Calculated properties

Fe1 O3 Sb1 in Pm, no. 6
functional: HSE06
remark: not the ground state
formation energy: -1.39 eV per atom

Ag3 In2 Sc1 Te6 in C2, no. 5
functional: LDA
formation energy: -0.32 eV per atom

CuAlBr4 in I-4, on the lattice of CuAlCl4
functional: PBEsol0
remark: without LO-TO splitting
highest zone-center phonon frequency: 412 cm⁻¹

Cr1 Se4 Te2 W2 in P3m1, no. 156, -3.6% [0001] uniaxial strain, lateral dimensions fixed
functional: r2SCAN+rVV10
remark: not the ground state; doubtful
energy relative to the unstrained cell: 4.841 meV/atom
uniaxial stress, positive in tension: -2.169 GPa